Simulation summary

crystal & space group & case & theory & remark & result \\
\hline
monoclinic ordered Sn$_{0.75}$Ge$_{0.25}$S & #6 & - & r²SCAN and r²SCAN+rVV10 & signs depend on the cell's orientation & electro-optic coefficient r$_{21}$ -0.57 pm/V; electro-optic coefficient r$_{31}$ -0.51 pm/V; electro-optic coefficient r$_{53}$ -0.35 pm/V; electro-optic coefficient r$_{42}$ -0.24 pm/V \\
ZnCoFe4O8 & F-43m & at 600 K & r²SCAN+U & - & median phonon mean free path for heat conduction 74 nm; median phonon group velocity (heat-carrying modes) 3.6 km s⁻¹; median relaxation time τ of the heat carriers 19 ps \\
cubic Na$_{6}$SnCl$_{8}$ & #225 & - & r²SCAN+rVV10 & - & average on-site IFC (Na) 35 N/m; average on-site IFC (Sn) 87 N/m; average on-site IFC (Cl) 43 N/m \\
orthorhombic BiCuO$_{3}$ & #62 & - & r2SCAN & - & centre of the most intense infrared absorption band 653 cm-1; intensity of the strongest IR band 498 km/mol; summed IR intensity ΣI_IR 2708 km/mol; highest polar LO phonon frequency 704 cm-1 \\